Simulation summary

## the bcc W(110) / 6 atomic planes of Ta-terminated anti-CdI2-type Ta2N(0001) / bcc W(110) junction, listed from the bottom up, matched at 9:8:9 surface cells, strained by up to 2.1%, close-packed rows parallel
r2SCAN results
remark: this method missed its lab check; an idealized interface
adhesion energy between the Ta2N and the upper W: 6.18 J/m2

## the C11b WSi2(110) / 7 atomic planes of Ta-terminated rock-salt TaN(111) / C11b WSi2(110) junction, listed from the bottom up, matched at 3:7:3 surface cells, strained by up to 3.4%, each crystal's close-packed rows turned from the last one's by 19° then 19°
r2SCAN results
remark: this method missed its lab check; an idealized interface; a lower structure may exist
Wa, TaN/overlying WSi2 interface: 4.90 J/m2

## the fcc Cu(111) / fcc Ir(111) junction, the lowest in energy of 3 small samples, listed from the bottom up, matched at 13:12 surface cells, strained by up to 1.7%, each crystal's close-packed rows turned from the last one's by 16°, with about 50% of the atoms exchanged at random between the two interfacial planes
PBEsol results
remark: the same calculation in r2SCAN missed its lab check; the mixing is imposed, and needn't be stable
W_adh for Cu (bottom)/Ir (top), incl. unmixing energy: 3.22 J/m2

## fcc Cu(111) / Si-terminated fluorite CoSi2(111) junction, listed from the bottom up, matched at 7:3 surface cells, strained by up to 1.4%, each crystal's close-packed rows turned from the last one's by 11°
r2SCAN results
remark: this method missed its lab check; an idealized interface
work of adhesion between bottom Cu and top CoSi2: 2.64 J/m2

## CsCl-type RuAl(110) / C11b MoSi2(110) junction, listed from the bottom up, matched at 11:8 surface cells, strained by up to 2.1%, each crystal's close-packed rows turned from the last one's by 13°
PBEsol results
remark: the same calculation in r2SCAN missed its lab check; an idealized interface
W_adh for RuAl (bottom)/MoSi2 (top): 3.93 J/m2

## the D513 Ni2Al3(11-20) / 4 atomic planes of hcp Ru(0001) / D513 Ni2Al3(11-20) junction, listed from the bottom up, matched at 2:11:2 surface cells, strained by up to 3%, each crystal's close-packed rows turned from the last one's by 2° then 2°
PBEsol results
remark: the same calculation in r2SCAN missed its lab check; an idealized interface
work of adhesion of the interface between Ru and the upper Ni2Al3: 4.21 J/m2

## bcc Mo(110) / 1 atomic plane of rock-salt TiN(001) / bcc Mo(110) junction, listed from the bottom up, matched at 7:5:7 surface cells, strained by up to 2.6%, each crystal's close-packed rows turned from the last one's by 9° then 9°
RPBE results
remark: the same calculation in r2SCAN missed its lab check; an idealized interface; a layer is distorted or partly rebuilt
adhesion energy between the TiN and the upper Mo: 2.36 J/m2

## hcp Ru(0001) / Al-terminated Cmmm Al2Ti(001) junction, listed from the bottom up, matched at 15:4 surface cells, strained by up to 1.8%, each crystal's close-packed rows turned from the last one's by 13°
PBEsol results
remark: the same calculation in r2SCAN missed its lab check; an idealized interface
work of adhesion between bottom Ru and top Al2Ti: 4.20 J/m2

## the hcp Ti(0001) / bcc Mo(110) junction, the lowest in energy of 3 small samples, listed from the bottom up, matched at 14:15 surface cells, strained by up to 0.7%, close-packed rows parallel, with about 25% of the atoms exchanged at random between the two interfacial planes
RPBE results
remark: the same calculation in r2SCAN missed its lab check; the mixing is imposed, and needn't be stable
W_adh for Ti (bottom)/Mo (top), incl. unmixing energy: 4.57 J/m2

## coincidence interface of Ru(0001) with N-terminated WC-type TaN(0001), matched at 16:13 surface cells, rotated by 13.9°, TaN strained by 2.2% and 2.2%
r2SCAN results
remark: this method missed its lab check; an idealized interface; the parted face is only metastable
interfacial adhesion energy: 3.05 J/m2

## hcp Ru(0001) / Al-terminated θ-CuAl2(110) junction, listed from the bottom up, matched at 3:1 surface cells, strained by up to 2.3%, close-packed rows parallel
r2SCAN results
remark: this method missed its lab check; an idealized interface
work of adhesion between bottom Ru and top CuAl2: 3.64 J/m2

## the bcc Ta(110) / C54 TiSi2(001) junction, listed from the bottom up, matched at 10:4 surface cells, strained by up to 0.9%, each crystal's close-packed rows turned from the last one's by 4°, with a the shortest axis and c the longest
RPBE results
remark: the same calculation in r2SCAN missed its lab check; an idealized interface
work of adhesion between bottom Ta and top TiSi2: 3.63 J/m2

## fcc Cu(001) / Al-terminated CsCl-type RuAl(001) junction, listed from the bottom up, matched at 13:10 surface cells, strained by up to 1.7%, each crystal's close-packed rows turned from the last one's by 15°
r2SCAN results
remark: this method missed its lab check; an idealized interface
work of adhesion between bottom Cu and top RuAl: 2.30 J/m2

## the bcc Mo(110) / R-3m CaSi2(11-20) junction, listed from the bottom up, matched at 10:1 surface cells, strained by up to 1.4%, each crystal's close-packed rows turned from the last one's by 1°
PBEsol results
remark: the same calculation in r2SCAN missed its lab check; an idealized interface
work of adhesion between bottom Mo and top CaSi2: 2.95 J/m2

## the hcp Ru(0001) / D022 Al3Hf(112) junction, listed from the bottom up, matched at 14:3 surface cells, strained by up to 2.9%, each crystal's close-packed rows turned from the last one's by 25°
PBEsol results
remark: the same calculation in r2SCAN missed its lab check; an idealized interface
work of adhesion between bottom Ru and top Al3Hf: 4.25 J/m2

## coincidence interface of Mo(110) with N-terminated WC-type TaN(0001), matched at 15:14 surface cells, rotated by 0.4°, TaN strained by 1.4% and -0.7%
r2SCAN+rVV10 results
remark: the same calculation in r2SCAN missed its lab check; an idealized interface; its electronic or magnetic state is unsure; the parted face is only metastable
interfacial adhesion energy: 6.03 J/m2
separation energy of the interface, with interfacial atoms staying on their original sides: 6.50 J/m2